Computed values

Formula, Symmetry, System, Method, Remark, Result
AlAs (F-43m) with Mg on 3.12% of the Al sites (6.8×10²⁰ cm⁻³), -, "periodic array of neutral dopants, at the undoped r2SCAN lattice, no spin-orbit coupling", TASK on r2SCAN geometries, not checked against measurements, Fermi level below the valence band edge (undoped host with as many holes in jellium) 0.145 eV
amorphous Ga-Zn oxide (Ga:Zn = 5:1), -, "Ga atom (with a share of the trapped electrons; neighbours O at 1.93, 1.95 and 1.97 Å; nearest metal Zn at 2.60 Å; 1.29 Å from the defect) at an O vacancy (charge 0; the missing O was bonded to 2 Ga and 1 Zn; nearest metals Ga at 1.3 Å, Zn at 1.8 Å, Ga at 2.4 Å, Ga at 2.9 Å and Zn at 3.5 Å)", r2SCAN, not checked against measurements; a learned potential made the glass; with the core hole its sign may differ, initial-state Ga 1s binding-energy shift (relative to its element's mean in the defect-free film) -0.24 eV; initial-state Ga 1s binding-energy shift (relative to the same atom without the defect) 0.10 eV
"splitting of surface-bound CH₃C(CH₂)NCH₂ into surface-bound CH₃C(CH₂)NCH and one hydrogen adatom on the nickel/silicon-terminated (010) face of NiSi (b the shortest axis, c the longest)", -, -, RPBE//rev-vdW-DF2, not checked against measurements, reaction energy (each species adsorbed separately) 0.69 eV
amorphous Hf2Si2O5N2, -, "reaction Si-O + H2 → Si-H + H-O of one molecule with one Si-O bond, at one 1.63 Å bond picked for a low product, with the attacked Si bonded to 1 O and 3 N, and the leaving O to 1 Si and 2 Hf at angles of 123° and 126° to the bond, with the molecule beside it, before it reacts", r2SCAN+rVV10, a learned potential made the glass, distance from the attacked Si to the leaving O 1.63 Å; distance from the attacked Si to the molecule's attacking H 3.87 Å; distance from the molecule's attacking H to the transferred H 0.76 Å; distance from the leaving O to the transferred H 2.83 Å
aqueous complexation of [Ce(H₂O)₈]³⁺ with the dianion C₇H₃NO₄²⁻ yielding [Ce(C₇H₃NO₄)(H₂O)₆]⁺ plus 2 H₂O, -, "ligand, in any protonation state: dipicolinate", ωB97M-V/SMD//B3LYP-D4 with 12 explicit outer waters, this method missed its lab check; the method's mean absolute error on like measurements is 2.5 log units; a structure keeps a stray imaginary mode, log10 of the binding constant at 25 °C 13.9; standard Gibbs energy of reaction at 25 °C -79.2 kJ/mol
hexagonal Co, No. 194, "cleavage fracture on a (0001) plane decorated with Ta_Co substitutional defects, 4.78 Ta atoms/nm² (1 per 4 primitive surface cells), charge-neutral supercell, cleaved between atomic layers 1.98 Å apart", RPBE on rescaled PBEsol geometries, the same calculation in PBEsol missed its lab check, "change in the relaxed work of separation per Ta atom (its segregation energy from the crystal to the new surface, negative if it embrittles) 0.08 eV; relative change in the relaxed work of separation (from the pure crystal's) 1.6 %"
the reaction TiF4* + H* → TiF3* + HF* on Al-terminated Al3Ti(110) precovered with 17.1 H per nm², -, 1.4 nm² cell, r2SCAN+rVV10//rev-vdW-DF2, "the same calculation in rev-vdW-DF2 missed its lab check on clean surfaces' barriers; the layer rearranges into a higher form than its reference, and a lower one may exist; the search may have missed a lower arrangement of the layer; the barrier may be too low, as DFT didn't follow the whole path; a lower path may have been missed; a lower minimum lies just before the saddle; only an estimate, as no saddle converged", activation barrier from the separately adsorbed reactants 1.58 eV
excess Au atom in non-crystalline Al₂O₃, -, "q = +2, E_F = E_g/2 above the VBM, average of the lowest-energy sites of all cells", r2SCAN, not checked against measurements; a learned potential made the glass, solution energy (against bulk Au) 4.68 eV; solution energy (against a free Au atom) 1.25 eV